| Crystal | System | Functional | Remark | Result |
|---|---|---|---|---|
| freestanding HfO2 membrane with (111) faces and 6 cation layers, derived from the monoclinic P21/c polymorph | bare, doped with 1 Al for Hf and 1 interstitial H per 49 Å² cell, dopants in the middle layers | r2SCAN+rVV10 | not checked against measurements; the k-mesh can miss a band edge | ionization potential (IP) at the face with the higher vacuum level 7.16 eV; depth of the valence band maximum below the lower of the two surface vacuum levels 6.97 eV; electron affinity Eea of the termination with the higher vacuum energy 2.75 eV; electron affinity of the surface with the lower vacuum level 2.56 eV; theoretical E_gap (counting any surface states) 4.41 eV |
| a free-standing (-111) film of 6 cation layers cut from monoclinic (P21/c) ZrO2 | with 2 H2O taken up on each face, doped with 1 Sr for Zr and 1 O vacancy per 44 Å² cell, dopants in the outermost cation layer | one-shot HSE06 on r2SCAN+rVV10 orbitals and geometries | not checked against measurements; includes a lasting rearrangement of the host; sensitive to the arrangement of H; the k-mesh can miss a band edge | ionization potential (IP) at the face nearest the dopants 6.53 eV; ionization potential on the side away from the dopants 7.37 eV; dopant-side electron affinity 1.14 eV; electron affinity Eea of the film face away from the dopants 1.98 eV; theoretical E_gap (counting any surface states) 5.39 eV |
| substrate-free ZrO2 film with a thickness of 3 cation layers, cut parallel to the (001) plane of the polar Pca21 crystal | polar c axis, bare surfaces | r2SCAN+rVV10 | the same calculation in HSE06 missed its lab check; it may have no barrier to the lower form; only metastable; the k-mesh can miss a band edge | ionisation energy from the bulk band edge (polarisation's positive face) 6.29 eV; ionisation energy from the bulk band edge (polarisation's negative face) 8.54 eV |
| substrate-free Hf0.5Zr0.5O2 film 6 cation layers thick, cut parallel to the (001) plane of the antipolar Pbca crystal | Miller indices for a 10.0 × 5.2 × 5.1 Å cell, alternate Hf and Zr planes, bare, 2 Y_Hf and 1 V_O per 53 Å² of cell area, dopants placed mid-slab | r2SCAN+rVV10 | not checked against measurements; the k-mesh can miss a band edge | ionization potential (IP) at the face with the higher vacuum level 7.05 eV; depth of the valence band maximum below the lower of the two surface vacuum levels 6.55 eV; electron affinity Eea of the termination with the higher vacuum energy 3.14 eV; electron affinity of the surface with the lower vacuum level 2.65 eV; theoretical E_gap (counting any surface states) 3.91 eV |
| isolated slab with 8 metal-atom layers built from bulk P42/nmc Hf0.5Zr0.5O2 in the (112) orientation | 1 O replaced (2 F for each) per 37 Å² surface cell per side, layer-by-layer Hf/Zr ordering, indices of the 3.6 × 3.6 × 5.2 Å bulk cell | one-shot HSE06 on r2SCAN+rVV10 orbitals and geometries | not checked against measurements; it may have no barrier to the lower form; only metastable; the k-mesh can miss a band edge | ionization potential (IP) at the face with the higher vacuum level 9.37 eV; depth of the valence band maximum below the lower of the two surface vacuum levels 9.16 eV; electron affinity Eea of the termination with the higher vacuum energy 3.63 eV; electron affinity of the surface with the lower vacuum level 3.41 eV; theoretical E_gap (counting any surface states) 5.75 eV |
| unsupported (0001) film of hexagonal (P-3m1) La2O3, 6 cation layers thick | orientation referred to a 3.9 × 3.9 × 6.1 Å cell, 2×2 in-plane repeat, clean slab, 1 Sc replacing La per 53 Å² lateral cell, dopants in the central slab layers | one-shot HSE06 on r2SCAN+rVV10 orbitals and geometries | not checked against measurements; the k-mesh can miss a band edge | ionization potential (IP) at the face with the higher vacuum level 6.44 eV; depth of the valence band maximum below the lower of the two surface vacuum levels 5.98 eV; electron affinity Eea of the termination with the higher vacuum energy 1.35 eV; electron affinity of the surface with the lower vacuum level 0.89 eV; theoretical E_gap (counting any surface states) 5.09 eV |
| substrate-free HfO2 film 6 cation layers thick, cut parallel to the (001) plane of the antipolar Pbca crystal | indices based on a 10.0 × 5.2 × 5.0 Å cell, adsorbate-free, 1 Ti on the Hf sublattice per 52 Å² cell, dopants in the innermost layers | r2SCAN+rVV10 | not checked against measurements; the k-mesh can miss a band edge | ionization potential (IP) at the face with the higher vacuum level 7.08 eV; depth of the valence band maximum below the lower of the two surface vacuum levels 6.88 eV; electron affinity Eea of the termination with the higher vacuum energy 4.36 eV; electron affinity of the surface with the lower vacuum level 4.16 eV; theoretical E_gap (counting any surface states) 2.72 eV |
| freestanding Hf0.5Zr0.5O2 membrane with (-111) faces and 6 cation layers, derived from the monoclinic P21/c polymorph | Hf and Zr in alternate planes, with 2 H2O taken up on each face, doped with 1 Ti for Hf per 44 Å² cell, dopants in the second cation layer at the face with the higher vacuum level before doping | one-shot HSE06 on r2SCAN+rVV10 orbitals and geometries | not checked against measurements; sensitive to the arrangement of H; the k-mesh can miss a band edge | IP (face with the higher vacuum level prior to doping) 7.41 eV; surface ionization energy, face with the lower undoped-film vacuum level 7.20 eV; electron affinity at the face with the higher vacuum level before doping 2.33 eV; χ, face with the lower vacuum level pre-doping 2.11 eV; theoretical E_gap (counting any surface states) 5.09 eV |
| a free-standing (101) film of 6 cation layers cut from anatase (I41/amd) TiO2 | 2×1 cell, bare, doped with 2 Al for Ti and 1 O vacancy per 39 Å² cell, dopants in the outermost cation layer | r2SCAN+rVV10 | not checked against measurements; the k-mesh can miss a band edge | ionization potential (IP) at the face nearest the dopants 7.20 eV; ionization potential on the side away from the dopants 7.71 eV; dopant-side electron affinity 4.57 eV; electron affinity Eea of the film face away from the dopants 5.08 eV; theoretical E_gap (counting any surface states) 2.63 eV |
| a free-standing (112) film of 8 cation layers cut from tetragonal (P42/nmc) HfO2 | indexed on a 3.6 × 3.6 × 5.2 Å cell, with 1 × (3 O replaced by 2 N) on each face per 36 Å² cell | r2SCAN+rVV10 | the same calculation in HSE06 missed its lab check; it may have no barrier to the lower form; only metastable; the k-mesh can miss a band edge | bulk-referenced ionization potential (average of the two surfaces) 6.31 eV |
| isolated GaN(0001) slab of 3 cation planes built from the P6_3mc wurtzite phase | 2×2 periodicity, ion pairs adsorbed at 3 per 35 Å², OH⁻ on the positive side and H⁺ on the negative side | r2SCAN+rVV10 | not checked against measurements; sensitive to the arrangement of H; the k-mesh can miss a band edge | ionization energy (IE) of the surface toward which the polarization points 5.02 eV; electron affinity (positive polarization face) 2.78 eV |
| free-standing fluorite (Fm-3m) CeO2(111) slab with 5 cation layers | 3 HCl adsorbed on each surface per 51 Å² cell | r2SCAN+rVV10 | not checked against measurements; sensitive to the arrangement of H; the k-mesh can miss a band edge | two-surface average ionization energy (IE) 7.73 eV; electron affinity E_vac − EC (avg. of both sides) 6.22 eV; theoretical E_gap (counting any surface states) 1.51 eV |
| isolated slab of 6 cation layers cleaved from bulk rutile TiO2 (P42/mnm) along the (110) plane | (2×1) surface supercell, unpassivated, 1 La_Ti + 1 F_O per 38 Å², dopants in the central layers | one-shot HSE06 on r2SCAN+rVV10 orbitals and geometries | not checked against measurements; the k-mesh can miss a band edge | ionization potential (IP) at the face with the higher vacuum level 8.45 eV; depth of the valence band maximum below the lower of the two surface vacuum levels 6.90 eV |
| freestanding (110)-oriented film of TiO2 in the α-PbO2 structure (Pbcn, 4 cation layers thick) | indexed in a 4.5 × 5.5 × 4.9 Å basis, double-sided H2O adsorption, 3 per side per 35 Å² cell | r2SCAN+rVV10 | not checked against measurements; some molecules are loosely bound and turn easily; sensitive to the arrangement of H; the k-mesh can miss a band edge | ionization potential (IP) at the face with the higher vacuum level 7.33 eV; depth of the valence band maximum below the lower of the two surface vacuum levels 6.93 eV; electron affinity Eea of the termination with the higher vacuum energy 4.13 eV; electron affinity of the surface with the lower vacuum level 3.73 eV; theoretical E_gap (counting any surface states) 3.20 eV |
| a free-standing (10-10) film of 6 cation layers cut from wurtzite (P63mc) AlN | 3×2 cell, bare, doped with 1 Y for Al per 92 Å² cell, dopants in the middle layers | r2SCAN+rVV10 | not checked against measurements; the k-mesh can miss a band edge | ionization potential (IP) at the face with the higher vacuum level 5.85 eV; depth of the valence band maximum below the lower of the two surface vacuum levels 5.77 eV; electron affinity Eea of the termination with the higher vacuum energy 2.68 eV; electron affinity of the surface with the lower vacuum level 2.60 eV; theoretical E_gap (counting any surface states) 3.17 eV |
| a free-standing (-111) film of 6 cation layers cut from monoclinic (P21/c) ZrO2 | with 2 H2O taken up on each face, doped with 1 Si for Zr per 44 Å² cell, dopants in the outermost cation layer | r2SCAN+rVV10 | not checked against measurements; includes a lasting rearrangement of the host; sensitive to the arrangement of H; the k-mesh can miss a band edge | ionization potential (IP) at the face nearest the dopants 7.38 eV; ionization potential on the side away from the dopants 6.62 eV; dopant-side electron affinity 3.14 eV; electron affinity Eea of the film face away from the dopants 2.38 eV; theoretical E_gap (counting any surface states) 4.24 eV |
| a free-standing (100) film of 6 cation layers cut from polar orthorhombic (Pca21) Hf0.5Zr0.5O2 | polar axis c, Hf and Zr in alternate planes, 1×2 cell, bare, doped with 1 Be for Hf and 1 O vacancy per 51 Å² cell, dopants in the second cation layer at the face with the lower vacuum level before doping | one-shot HSE06 on r2SCAN+rVV10 orbitals and geometries | not checked against measurements; the doped film is only metastable; the k-mesh can miss a band edge | IP (face with the higher vacuum level prior to doping) 8.36 eV; surface ionization energy, face with the lower undoped-film vacuum level 8.43 eV; electron affinity at the face with the higher vacuum level before doping 3.02 eV; χ, face with the lower vacuum level pre-doping 3.09 eV; theoretical E_gap (counting any surface states) 5.34 eV |
| free-standing fluorite (Fm-3m) CeO2(111) slab with 6 cation layers | 1×2 cell, bare, 2 La_Ce + 1 V_O per 102 Å² cell, dopants in the second cation layer | one-shot HSE06 on r2SCAN+rVV10 orbitals and geometries | not checked against measurements; the k-mesh can miss a band edge | ionization potential (IP) at the face nearest the dopants 6.75 eV; ionization potential on the side away from the dopants 7.18 eV |
| substrate-free HfO2 film with a thickness of 6 cation layers, cut parallel to the (111) plane of the polar Pca21 crystal | polar axis along c, 1×2 supercell (90 Å²) with 2 OH⁻ adsorbed on the positive surface and 2 H⁺ on the negative surface, 2 La substituting for Hf and 1 oxygen vacancy, dopants in the outermost cation layer of the negative polar surface | r2SCAN+rVV10 | not checked against measurements; includes a lasting rearrangement of the host; sensitive to the arrangement of H; the k-mesh can miss a band edge | ionization energy (IE) of the surface toward which the polarization points 6.51 eV; ionisation energy I of the surface with negative bound charge 5.54 eV; electron affinity (positive polarization face) 2.17 eV; electron affinity χ of the negatively poled surface 1.20 eV; theoretical E_gap (counting any surface states) 4.34 eV |
| unsupported (11-20) film of hexagonal (P-3m1) La2O3, 7 cation layers thick | indexing cell: 3.9 × 3.9 × 6.1 Å, adsorbates: none | HSE06 on r2SCAN+rVV10 geometries | this method missed its lab check; the k-mesh can miss a band edge | bulk-referenced ionization potential (average of the two surfaces) 4.95 eV |
| substrate-free Hf0.5Zr0.5O2 film with a thickness of 6 cation layers, cut parallel to the (001) plane of the polar Pca21 crystal | polarization along c, alternating Hf and Zr planes, 1×2 surface cell, 2 × (OH⁻ on +P, H⁺ on −P), 2 Ga on Hf sites and 1 O vacancy per 53 Å² cell, dopants in the surface cation layer on the −P side | one-shot HSE06 on r2SCAN+rVV10 orbitals and geometries | not checked against measurements; includes a lasting rearrangement of the host; sensitive to the arrangement of H; the k-mesh can miss a band edge | ionization energy (IE) of the surface toward which the polarization points 7.41 eV; ionisation energy I of the surface with negative bound charge 6.43 eV; electron affinity (positive polarization face) 2.63 eV; electron affinity χ of the negatively poled surface 1.65 eV; theoretical E_gap (counting any surface states) 4.78 eV |
| isolated slab with 6 metal-atom layers built from bulk P42/nmc Hf0.5Zr0.5O2 in the (101) orientation | indexed on a 3.6 × 3.6 × 5.2 Å cell, Hf and Zr in alternate planes, bare, doped with 1 Ta for Hf and 1 N for O per 45 Å² cell, dopants in the second cation layer | r2SCAN+rVV10 | not checked against measurements; the doped film is only metastable; the k-mesh can miss a band edge | ionization potential (IP) at the face nearest the dopants 6.03 eV; ionization potential on the side away from the dopants 7.16 eV; dopant-side electron affinity 2.55 eV; electron affinity Eea of the film face away from the dopants 3.68 eV; theoretical E_gap (counting any surface states) 3.48 eV |
| isolated slab with 6 metal-atom layers built from bulk P42/nmc Hf0.5Zr0.5O2 in the (101) orientation | indexed on a 3.6 × 3.6 × 5.2 Å cell, Hf and Zr in alternate planes, bare, doped with 1 La for Hf and 1 F for O per 45 Å² cell, dopants in the middle layers | r2SCAN+rVV10 | not checked against measurements; the doped film is only metastable; the k-mesh can miss a band edge | ionization potential (IP) at the face with the higher vacuum level 7.13 eV; depth of the valence band maximum below the lower of the two surface vacuum levels 6.96 eV; electron affinity Eea of the termination with the higher vacuum energy 3.04 eV; electron affinity of the surface with the lower vacuum level 2.86 eV; theoretical E_gap (counting any surface states) 4.09 eV |
| substrate-free Hf0.5Zr0.5O2 film with a thickness of 6 cation layers, cut parallel to the (001) plane of the polar Pca21 crystal | P along c, Hf and Zr in alternate planes, 1×2 periodicity, 2 OH⁻ on the positive polar surface and 2 H⁺ on the negative polar surface, doping 1 Zn_Hf and 1 V_O per 53 Å², dopant sites in the central layers | one-shot HSE06 on r2SCAN+rVV10 orbitals and geometries | not checked against measurements; the doped film is only metastable; sensitive to the arrangement of H; the k-mesh can miss a band edge | ionization energy (IE) of the surface toward which the polarization points 7.18 eV; ionisation energy I of the surface with negative bound charge 6.55 eV; electron affinity (positive polarization face) 2.16 eV; electron affinity χ of the negatively poled surface 1.54 eV; theoretical E_gap (counting any surface states) 5.01 eV |
| isolated slab with 6 metal-atom layers built from bulk P42/nmc ZrO2 in the (101) orientation | indexed on a 3.6 × 3.6 × 5.2 Å cell, with 2 H2O taken up on each face, doped with 2 Al for Zr and 1 O vacancy per 45 Å² cell, dopants in the second cation layer | r2SCAN+rVV10 | not checked against measurements; includes a lasting rearrangement of the host; sensitive to the arrangement of H; the k-mesh can miss a band edge | ionization potential (IP) at the face nearest the dopants 5.92 eV; ionization potential on the side away from the dopants 6.89 eV; dopant-side electron affinity 2.12 eV; electron affinity Eea of the film face away from the dopants 3.09 eV; theoretical E_gap (counting any surface states) 3.80 eV |
| a free-standing (110) film of 6 cation layers cut from rutile (P42/mnm) SnO2 | 2×1 cell, bare, doped with 2 Ga for Sn and 1 O vacancy per 43 Å² cell, dopants in the second cation layer | one-shot HSE06 on r2SCAN+rVV10 orbitals and geometries | not checked against measurements; the k-mesh can miss a band edge | ionization potential (IP) at the face nearest the dopants 8.64 eV; ionization potential on the side away from the dopants 8.64 eV; dopant-side electron affinity 6.30 eV; electron affinity Eea of the film face away from the dopants 6.30 eV; theoretical E_gap (counting any surface states) 2.34 eV |
| a free-standing (0001) film of 7 cation layers cut from wurtzite (P63mc) ZnO | 2×2 cell, with 2 × (OH⁻ added on the positive face and H⁺ added on the negative face), doped with 1 In for Zn and 1 N for O per 36 Å² cell, dopants in the outermost cation layer at the polarization's negative face | r2SCAN+rVV10 | not checked against measurements; sensitive to the arrangement of H; the k-mesh can miss a band edge | ionization energy (IE) of the surface toward which the polarization points 4.26 eV; ionisation energy I of the surface with negative bound charge 5.07 eV; electron affinity (positive polarization face) 3.00 eV; electron affinity χ of the negatively poled surface 3.81 eV; theoretical E_gap (counting any surface states) 1.26 eV |
| a free-standing (111) film of 6 cation layers cut from monoclinic (P21/c) ZrO2 | bare, doped with 1 La for Zr and 1 interstitial H per 49 Å² cell, dopants in the second cation layer | r2SCAN+rVV10 | not checked against measurements; the k-mesh can miss a band edge | ionization potential (IP) at the face nearest the dopants 6.66 eV; ionization potential on the side away from the dopants 6.63 eV; dopant-side electron affinity 2.91 eV; electron affinity Eea of the film face away from the dopants 2.88 eV; theoretical E_gap (counting any surface states) 3.75 eV |
| substrate-free HfO2 film with a thickness of 6 cation layers, cut parallel to the (010) plane of the polar Pca21 crystal | polar axis c, 2×1 cell, bare, 2 Gd for Hf and 1 O vacancy per 53 Å² cell, dopants in the middle layers | one-shot HSE06 on r2SCAN+rVV10 orbitals and geometries | not checked against measurements; includes the doped film's leaving its phase; the k-mesh can miss a band edge; 4f levels left out | IP (face with the higher vacuum level prior to doping) 8.64 eV; surface ionization energy, face with the lower undoped-film vacuum level 8.97 eV; electron affinity at the face with the higher vacuum level before doping 3.47 eV; χ, face with the lower vacuum level pre-doping 3.80 eV; theoretical E_gap (counting any surface states) 5.17 eV |
| substrate-free Hf0.5Zr0.5O2 film with a thickness of 6 cation layers, cut parallel to the (001) plane of the polar Pca21 crystal | P along c, Hf and Zr in alternate planes, 1×2 periodicity, 2 OH⁻ on the positive polar surface and 2 H⁺ on the negative polar surface, doping 2 Sm_Hf and 1 V_O per 53 Å², dopant sites in the central layers | r2SCAN+rVV10 | not checked against measurements; the doped film is only metastable; sensitive to the arrangement of H; the k-mesh can miss a band edge; 4f levels left out | ionization energy (IE) of the surface toward which the polarization points 6.80 eV; ionisation energy I of the surface with negative bound charge 6.98 eV; electron affinity (positive polarization face) 2.66 eV; electron affinity χ of the negatively poled surface 2.84 eV; theoretical E_gap (counting any surface states) 4.14 eV |
| substrate-free ZrO2 film 6 cation layers thick, cut parallel to the (001) plane of the antipolar Pbca crystal | planes indexed in a 10.1 Å × 5.3 Å × 5.1 Å cell, no surface passivation, 2 substitutional Gd (Zr site, top cation layer) and 1 vacant O site per 53 Å² cell | r2SCAN+rVV10 | not checked against measurements; includes a lasting rearrangement of the host; the k-mesh can miss a band edge; 4f levels left out | ionization potential (IP) at the face nearest the dopants 6.77 eV; ionization potential on the side away from the dopants 6.85 eV; dopant-side electron affinity 3.03 eV; electron affinity Eea of the film face away from the dopants 3.11 eV; theoretical E_gap (counting any surface states) 3.74 eV |
| freestanding anatase (I41/amd) TiO2 (101) slab with 6 cation layers | (2×1) surface supercell, unpassivated, 1 Be_Ti + 1 V_O per 39 Å², dopants in the top cation layer | r2SCAN+rVV10 | not checked against measurements; the k-mesh can miss a band edge | ionization potential (IP) at the face nearest the dopants 7.61 eV; ionization potential on the side away from the dopants 7.48 eV; dopant-side electron affinity 5.19 eV; electron affinity Eea of the film face away from the dopants 5.05 eV; theoretical E_gap (counting any surface states) 2.43 eV |